Computed values

Compound & Space group & Case & Functional & Result \\
\hline
Ca5Ga4Sn & P4/mmm & - & DFT-HSE06 & average DOS within approximately ±0.2 eV of the Fermi level 0.342 states/eV per atom \\
WSO6 & Cmmm & - & MACE-MPA-0 (machine-learned potential) & volume per atom 12 A^3/atom \\
MgPb3S3Se & R3m & +1.5% biaxial strain in the (0001) plane & PET-MAD-S 1.6 (machine-learned potential) & energy relative to the unstrained structure 2.838 meV/atom; average in-plane normal stress (+ tensile, − compressive) 1.183 GPa \\
La2PdPtGe2N2 & P-4m2 & +1.6% uniaxial strain along [110] & DFT-HSE06 & theoretical VBM–CBM gap 0.0 eV \\
Ga4N3P & R3m & at 4 GPa & GFN1-xTB (tight binding) & volume per atom 15 A^3/atom \\
BaRh3Sn2 & P6/mmm & - & PBEsol+DMFT & largest paramagnetic-state d-shell local moment at long times 0.049 μB; largest instantaneous d-shell magnetic moment 1.098 μB; quasiparticle mass enhancement factor m*/mb 1.096 \\
RhCo2Ru2Al5 & P4/mmm & - & DFT-r2SCAN & single-crystal elastic constant C44 135.3 GPa; ν (Hill average) 0.248; polycrystalline longitudinal sound velocity 7.137 km/s; shear sound speed (polycrystalline) 4.133 km/s; θD^el 588.3 K \\
As2SeO6 & Ccce & - & DFT-PBEsol & orientationally averaged effective hole mass (harmonic average) 0.885 mₑ; median optical transition energy E_med 5.198 eV \\
Y3P2Bi & P-3m1 & - & MVS & average DOS within approximately ±0.4 eV of the Fermi level 0.191 states/eV per atom \\
YPt2Sn & P63/mmc & - & rMS-RPBEl & average DOS within approximately ±0.2 eV of the Fermi level 0.429 states/eV per atom \\
ThRhAs & F-43m & - & r²SCAN+SOC & volume per atom 23 A^3/atom \\
FeCoRuGe & P3m1 & P3m1 order with 67% unlike pairs & PET-OMat-S (machine-learned potential) & enthalpy of formation -0.1 eV per atom \\
In2Al3As3P2 & Imm2 & - & PET-MAD-S 1.6 (machine-learned potential) & enthalpy of formation -0.5 eV per atom \\
Ru3Ni & Imm2 & - & DFT-HSE06 & theoretical VBM–CBM gap 0.0 eV \\
Hf5MoIr4 & P4/mmm & - & SevenNet-l3i5 (machine-learned potential) & lowest optical phonon frequency at Γ (imaginary shown as negative) 19.67 cm⁻¹ \\
Rb5AgO2S & P4/mmm & - & r²SCAN-L & volume per atom 32 A^3/atom \\